First-principles data

K at the Zn position in zincblende zinc sulphide (space group F-43m) was studied in DD-RSH-CAM, where its distance from the K atom to its nearest neighbour, S (charge +1) equals 2.88 Å, its displacement of the K atom from the lattice site (charge +1) equals 1.12 Å, its distance from the K atom to its nearest neighbour, S (charge -1) equals 2.67 Å and its displacement of the K atom from the lattice site (charge -1) equals 0.32 Å.